At the r²SCAN+rVV10 and r²SCAN level, BS2F3 (C2/c) shows a ν of the strongest IR band of 1460 cm^-1, an intensity of the strongest IR band of 741 km/mol, an IR intensity summed over all modes of 1721 km/mol and a wavenumber of the highest-lying longitudinal polar phonon of 1513 cm^-1.